Computed values

[r2SCAN meta-GGA] Mo2PtRh [No. 123], neutral platinum-on-rhodium antisite, pure-element reservoirs, 32-atom supercell: E_form = -0.09 eV
[HSE06 hybrid DFT] LiZnPO4 [I-4], As substituting for P, 1 in 5 (remark: doubtful: it includes the strain energy of another functional's geometry): substitution energy E_sub = 4.36 eV
[OFR2] Si5Sn [No. 36], neutral silicon-on-tin antisite, calculated in a cell of 36 atoms: D(E) averaged from about 0.4 eV below to about 0.4 eV above EF = 0.052 states/eV per atom
[HISS] Al3As3B5P5 [No. 156]: calculated largest Eg near the Fermi energy = 0.602 eV, calculated energy separation between the highest filled and lowest empty states = 0.602 eV
[r2SCAN+D3(BJ)] AlGaLi2Te4 [No. 82]: electron band mass = 0.49 m0
[vdW-DF3-opt2] Ga4MgSr (11-20) [No. 187], 6.6 Å thick film: WF = 3.59 eV
[r2SCAN meta-GGA] Mg3Ag12Al [P4/mmm]: unit-cell parameter a = 4.140 Å, c lattice constant = 16.13 Å
[HISS] AlPt5 (100) [No. 12], 11.5 Å thick film (remark: doubtful: it includes the strain energy of another functional's geometry): surface energy σ = 1.72 J/m2
[optB88-vdW] Mo3Se6TaTe2 [No. 187]: D(E) averaged from about 0.4 eV below to about 0.4 eV above EF = 0.272 states/eV per atom
[r2SCAN meta-GGA] InAlAsSb [R3m]: unit-cell parameter a = 4.334 Å, c lattice constant = 42.71 Å
[r2SCAN+SOC] N6Nb5Zr [No. 187], neutral zirconium-site vacancy, pure-element reservoirs, 48-atom supercell (remark: doubtful: it includes the strain energy of another functional's geometry): E_form = 1.90 eV
[DFT (PBEsol)] AsGa3InP3 [No. 6]: incompressibility = 75 GPa